Simulation summary

crystal, space group, case, theory, remark, result
NaIn3S5, Pbam, (010) surface, r2SCAN, -, ionization potential (IP) 5.99 eV
Dy2MgGe2, P4/mbm, -, "phonons alone in r2SCAN, at 300 K", -, electron MFP at 300 K from r²SCAN 10.2 nm
Ga4Zr3O12, P4/nbm, -, r2SCAN, -, net spin moment 0.00 μB per atom
ZnMoN2, P63mc, no spin, r2SCAN, -, formation energy per atom -0.42 eV atom⁻¹
Pd2Cu3, "I4/mmm, #139", -, the RPA on formation and cohesion (on r2SCAN's orbitals), -, random-phase-approximation (RPA) formation energy -0.13 eV atom⁻¹; RPA atomization energy per atom 3.51 eV atom⁻¹
BeGa2O4, "I-4, #82", -, r2SCAN, -, incompressibility 127 GPa
Ag2HgSnTe2Se2, "C2, #5", (110) surface, r2SCAN+rVV10, -, surface energy 0.37 J/m2
Y3O4I, "P4/mmm, #123", -, HSE06, -, computed Eg^dir 2.96 eV
Os2PoTe3, "R-3, #148", -, r2SCAN+rVV10, -, volume per atom 22.7 A^3/atom
BiO2, "C2/c, #15", (110) surface, r2SCAN+rVV10, -, surface energy 0.85 J/m2
Te7S2, "C2, #5", "temperature: 300, bands: hse06, carriers: electrons, doping: 19", strained cells' stresses (r2SCAN+rVV10), -, longitudinal (P-wave) modulus fed into AMSET 41 GPa
Ba2HgF6, P-3m1, (21-31) surface, r2SCAN, perhaps lowered by a distortion, surface energy 0.40 J/m2